Computed values

Crystal & Space group & Case & Functional & Remark & Result \\
\hline
zinc-blende InP & F-43m & N on P's site next to P on In's site, charge 0, C3v symmetry, local vibrational mode: the 6th highest of 7 found about its light atoms, in a phonon gap & r²SCAN & further local modes may be missing & fractional contribution of the defect's nitrogen atom to the kinetic energy of the mode 0.33; fraction of the mode's kinetic energy on an In atom 2.10 Å from the defect's N (largest fraction among 3 such atoms) 0.15; proportion of the vibrational mode's kinetic energy carried by an In neighbour 2.10 Å away from the N of the defect (2nd greatest share of 3 such neighbours) 0.15; kinetic energy distribution (KED) fraction for the 3rd most contributing of 3 In atoms located 2.10 Å from the defect N 0.15; fractional contribution of the defect's phosphorus atom to the kinetic energy of the mode 0.06; angle of the mode eigenvector to a ⟨111⟩ axis at the defect's nitrogen atom 0 ° \\
monoclinic ZrO2 & P21/c & Hf on Zr's site next to N on O's site, charge +2, at a 3-fold site of O, C1 symmetry, local vibrational mode: the only one, mainly a stretch of O-N & r²SCAN & - & fractional contribution of the defect's nitrogen atom to the kinetic energy of the mode 0.55; modal KE fraction (O neighbour, 1.39 Å from defect N) 0.44 \\
3C-SiC & F-43m & $\mathrm{C_{Si}}$-$\mathrm{C_{Si}}$ pair, 3C polytype, charge +1, Cs symmetry, local vibrational mode: the 2nd highest of 5 & r²SCAN & may lie within the host's longitudinal optical band & mode kinetic-energy fraction on the defect's C with the smaller nearest C-C separation 0.50; fraction of the mode's kinetic energy on one C atom 1.54 Å from the defect C (largest among 3 such atoms) 0.12; E$_{kin}$(atom)/E$_{kin}$(mode) for C at 1.54 Å from the defect C (rank 2 of 3 such atoms, largest share first) 0.12; mode kinetic energy fraction on the 3rd largest contributor of the 3 C neighbours 1.54 Å from the defect's C 0.08; off-axis angle of the LVM displacement relative to a ⟨110⟩ direction, for the defect's C lying closer to its nearest C neighbor 2 ° \\
wurtzite GaN & P6$_{3}$mc & $\mathrm{B_{Ga}}$-$\mathrm{Mn_{Ga}}$ pair, charge +1, C1 symmetry, local vibrational mode: the 3rd highest of 10 & r²SCAN & may lie within the host's longitudinal optical band & fractional contribution of the defect's boron atom to the kinetic energy of the mode 0.35; mode kinetic energy fraction on N at 1.65 Å from the defect B atom (higher value of 2 such neighbors) 0.14; modal KE fraction (N neighbour, 1.67 Å from defect B) 0.14; mode kinetic energy fraction on N at 1.65 Å from the defect B atom (lower value of 2 such neighbors) 0.04; angle of the mode eigenvector to the crystallographic c axis at the defect's boron atom 79 ° \\
HfO$_{2}$ & Pca2$_{1}$ & $\mathrm{Sr_{Hf}}$-$\mathrm{H_{i}}$ pair, charge -1, C1 symmetry, local vibrational mode: the highest of 3, mainly a stretch of O-H & r²SCAN & the structure may be metastable in r2SCAN & fractional contribution of the defect's hydrogen atom to the kinetic energy of the mode 0.94; modal KE fraction (O neighbour, 0.97 Å from defect H) 0.06 \\
zinc-blende GaP & F-43m & Mg on Ga's site next to Si on Ga's site, charge 0, Cs symmetry, local vibrational mode: the 2nd highest of 4 found about its light atoms & r²SCAN & - & fractional contribution of the defect's silicon atom to the kinetic energy of the mode 0.54; fraction of the mode's kinetic energy on a P atom 2.28 Å from the defect's Si atom 0.25; mode KE fraction on one P at 2.30 Å from defect Si (higher of 2 values) 0.08; kinetic energy fraction of the mode localized on the smaller contributor of the 2 P neighbors at 2.30 Å from the defect Si 0.07; fraction of the mode's kinetic energy on a P atom 2.24 Å from the defect's Si atom 0.02; angle of the mode eigenvector to a ⟨100⟩ axis at the defect's silicon atom 24 ° \\
alpha-quartz GeO$_{2}$ & - & $\mathrm{Al_{Ge}}$-$\mathrm{Si_{Ge}}$ pair, charge -1, C1 symmetry, local vibrational mode: the 7th highest of 11, in a phonon gap & r²SCAN & may lie within the host's longitudinal optical band & mode kinetic energy fraction on O at 1.64 Å from the defect Si atom (lower value of 2 such neighbors) 0.05; modal KE fraction (nearby Ge, lower value of 2) 0.02; angle of the mode eigenvector to the crystallographic c axis at the defect's aluminum atom 52 ° \\
cubic Y$_{2}$O$_{3}$ & Ia-3 & $\mathrm{N_{O}}$-$\mathrm{Si_{Y}}$ pair, charge +4, C1 symmetry, local vibrational mode: the 5th highest of 6 & r²SCAN & - & fractional contribution of the defect's nitrogen atom to the kinetic energy of the mode 0.47; modal KE fraction (O neighbour, 1.46 Å from defect N) 0.30; fractional contribution of the defect's silicon atom to the kinetic energy of the mode 0.09; modal KE fraction (O neighbour, 1.48 Å from defect N) 0.03; modal KE fraction (O neighbour, 1.63 Å from defect Si) 0.03; angle of the mode eigenvector to a ⟨100⟩ axis at the defect's nitrogen atom 19 ° \\
zinc-blende GaAs & - & $\mathrm{B_{Ga}}$-$\mathrm{O_{As}}$ pair, charge -1, Cs symmetry, local vibrational mode: the 2nd highest of 4 & r²SCAN & - & fractional contribution of the defect's boron atom to the kinetic energy of the mode 0.91; fractional contribution of the defect's oxygen atom to the kinetic energy of the mode 0.04; mode kinetic energy fraction on As at 2.13 Å from the defect B atom (higher value of 2 such neighbors) 0.02; mode kinetic energy fraction on As at 2.13 Å from the defect B atom (lower value of 2 such neighbors) 0.02; angle of the mode eigenvector to a ⟨110⟩ axis at the defect's boron atom 0 ° \\
HfZrO4 & Pc & interstitial H next to interstitial H, polar orthorhombic phase, Hf and Zr in alternate (001) planes, charge -2, C1 symmetry, local vibrational mode: the 3rd highest of 6 & r²SCAN & - & mode kinetic energy fraction on the defect H with the longer nearest-neighbor H–Zr distance 0.94; E$_{kin}$(atom)/E$_{kin}$(mode) for the defect H closer to its nearest Zr 0.03 \\
2H-WSe$_{2}$ & P6$_{3}$/mmc & $\mathrm{N_{Se}}$-$\mathrm{V_{Se}}$ pair, 2H polytype, at the measured lattice, charge +1, C3v symmetry, local vibrational mode: the 2nd highest of 2 & r²SCAN & - & fractional contribution of the defect's nitrogen atom to the kinetic energy of the mode 0.81; fraction of the mode's kinetic energy on a W atom 1.94 Å from the defect's N atom 0.06; mode KE fraction on one W at 1.95 Å from defect N (higher of 2 values) 0.06; kinetic energy fraction of the mode localized on the smaller contributor of the 2 W neighbors at 1.95 Å from the defect N 0.06; angle of the mode eigenvector to the crystallographic c axis at the defect's nitrogen atom 0 ° \\